compound & space group & functional & calculated bandgap energy [eV] \\
\hline
Ca3Cu6As3Sb2P & P31m & r2SCAN & 0.00 \\
PdNi$_2$Sn$_4$ & R$\bar{3}$m & HSE06 & 0.00 \\